DFT results

At the r²SCAN level, CaCuP (P63/mmc) shows a reflectance (450 nm) of 49 %, a reflectance (550 nm) of 48 %, a reflectance (633 nm) of 47 % and a reflectance (650 nm) of 45 %.